Simulation summary

When a sheet of MgCuClBr3 [Cm] (2 layers) is calculated with PBE+D3(BJ), the density of states within about 0.2 eV of the Fermi level is 0.387 states/eV per atom, the spin polarisation near the Fermi level is -51.75 % and the largest spin moment on one atom is 0.414 μB.
We ran DFT-PBE on FeCo [P-6m2, hexagonal] and found that its density of states within about 0.2 eV of the Fermi level is 1.707 states/eV per atom, its mean Fermi velocity is 2.624 10⁵ m/s and its spin polarisation near the Fermi level is 9.00 %.
When the (110) surface plane of CuAu-type InMg (6.9 Å film) is calculated with DFT-PBE, the density of states within about 0.2 eV of the Fermi level is 0.604 states/eV per atom.
When the (10-10) surface of hexagonal Pd2Ge [P-62m] (5.8 Å film) is calculated with DFT (LDA), the density of states within about 0.2 eV of the Fermi level is 0.323 states/eV per atom.
When ordered Zr0.5Ti0.5N [Pmmn, orthorhombic] is calculated with RPBE, the density of states within about 0.2 eV of the Fermi level is 0.380 states/eV per atom.
We ran DFT (LDA) on CuSnO2 [P4mm, tetragonal] and found that its density of states within about 0.2 eV of the Fermi level is 0.415 states/eV per atom and its mean Fermi velocity is 3.486 10⁵ m/s.
When the (110) surface plane of CoMoSi [F-43m, cubic] (9.8 Å film) is calculated with DFT-r2SCAN (remark: doubtful), the density of states within about 0.2 eV of the Fermi level is 0.524 states/eV per atom and the spin polarisation near the Fermi level is 38.52 %.
We ran rev-vdW-DF2 on the (010) surface plane of NbTiSi2 [Immm, orthorhombic] (8.9 Å film) and found that its density of states within about 0.2 eV of the Fermi level is 0.646 states/eV per atom.
When a sheet of ZrTaS4 [P2/m] (1 layer) is calculated with DFT-PBE, the density of states within about 0.2 eV of the Fermi level is 0.358 states/eV per atom.
When the (001) surface plane of YGe3 [Cmcm, orthorhombic] (5.8 Å film) is calculated with DFT-r2SCAN, the density of states within about 0.2 eV of the Fermi level is 0.560 states/eV per atom.
When a 2D slab of CdI2-type ferrous bromide [P-3m1, trigonal] (4 layers) is calculated with r2SCAN+rVV10, the density of states within about 0.2 eV of the Fermi level is 0.821 states/eV per atom, the spin polarisation near the Fermi level is -100 % and the largest spin moment on one atom is 3.573 μB.
We ran DFT-PBE on the (110) surface plane of SnNiCuAg [F-43m, cubic] (8.7 Å film) (remark: doubtful) and found that its density of states within about 0.2 eV of the Fermi level is 0.477 states/eV per atom.
We ran DFT-PBEsol on the (100) surface plane of NiW2 [I4/mmm, tetragonal] (8.0 Å film) and found that its density of states within about 0.2 eV of the Fermi level is 0.874 states/eV per atom.
When the (11-20) surface plane of EuGe2-type calcium disilicide (9.7 Å film) is calculated with DFT (LDA), the density of states within about 0.2 eV of the Fermi level is 0.273 states/eV per atom.
When the (001) surface plane of δ-Ni3Ta (9.1 Å film) is calculated with DFT-PBEsol, the density of states within about 0.2 eV of the Fermi level is 0.628 states/eV per atom.
We ran DFT-PBEsol on PtPdSi2 [Pmn21] and found that its density of states within about 0.2 eV of the Fermi level is 0.254 states/eV per atom.